DFT results

* Sr7GeN6 (space group Pbcn), Ge vacancy, in equilibrium with the phases into which the crystal would decompose: r2SCAN with HSE06 band edges midgap formation energy 3.42 eV